compound, symmetry, system, theory, remark, result
InGaZnO4, P2/m, "Hf–O defect pair (Hf_In–O_i), Ga and Zn ordered in rows, charge +2, spin 1/2, on the In site with 6 O at a mean 2.19 Å, about Cs symmetry, nucleus: O with 1 O at 1.32 Å, 1 Ga at 2.22 Å and 1 Hf at 2.30 Å, part of the defect and with the most spin", PBEsol on HSE06 geometries, -, isotropic ¹⁷O hyperfine coupling a -18.2 MHz; axial ¹⁷O hyperfine coupling b (A∥ = a + 2b) -71.9 MHz; net spin on the atom (in its Voronoi cell) 0.425 electrons
methylated amorphous SiO2 with 2.8 Si-CH3/nm² and 1.4 OH/nm² (model of SiOCH), -, "reaction C-H* + RuO4 → C-(RuO4·H)* at a full inhibitor layer of pivalic acid (bound by tBuCOOH + OH* → C5H9O2* + H2O; 0.7 per nm²), cell footprint 1.45 nm²", r²SCAN+rVV10, one patch of a glass that a learned potential made; the slab may have a lower form, reacting H-O distance at the transition state 1.12 Å; reacting O-C distance at the transition state 2.19 Å; reacting C-H distance at the transition state 1.50 Å
solid Ni(S2CNEt2)2, -, "molecular crystal, sp. gr. P21/c, Z(primitive) = 2", rev-vdW-DF2, "this method missed its lab check on differences between like compounds; probably too high, as the crystal has no thermal expansion or disorder", sublimation entropy at 298 K and 1 bar 249 J/(mol K)
a 3-atom Mg cluster on W(110), -, unreacted with the surface, r²SCAN+rVV10, this method missed its lab check; a much lower form may have been missed; the program warned about an electronic state, energy of the heaped or upright form less the flat-lying form 4.02 eV
"Nb/N co-substituted polar orthorhombic HfO2, Nb at 6.25% of the cation sublattice and N at 3.12% of the anion sublattice", -, "σ = 0, Hf30Nb2O62N2 SQS (one configuration), monodomain, direction 1 = longest axis, direction 3 = +P defined from the fluorite structure", DFT-LDA, not checked against measurements, elastic constant C44 95 GPa; elastic constant C55 100 GPa; elastic constant C66 142 GPa
hydrolysis of the Si–O bond in Si(OH)3-OTi(OH)3 (titanium silicate cluster model) by water in aqueous solution, -, "+3 explicit H2O, pure H2O, associative", PBE0-D3(BJ)/SMD//B3LYP-D4, "this method missed its lab check; in ωB97M-V/SMD it lies below a neighboring minimum, so is no barrier from that side; includes the metal's uptake of water; the metal may hold too few waters; forms with a further bridge, which can be much lower, were left out", "Gibbs energy of the first transition state relative to the separated reactants (Si-O forms and H transfer, 25 °C) 59.8 kJ/mol; Gibbs energy of the second transition state relative to the separated reactants (Si-O breaks, 25 °C) 72.0 kJ/mol"
the reaction SiH2* → SiH* + H* on Ru(10-11), -, -, rev-vdW-DF2, not checked against measurements, reaction energy (each species adsorbed separately) -0.87 eV
sinoite (Si2ON2), -, Ru substitutional on Si (Ru_Si), r2SCAN meta-GGA, the spin is unsure, "unpaired electrons (charge +1) 1; unpaired electrons (charge 0) 0.0; unpaired electrons (charge -1) 1; unpaired electrons (charge -3) 1; unpaired electrons (charge -4) 2; local moment on the Ru atom (charge +1, in its PAW sphere) 0.56 μB"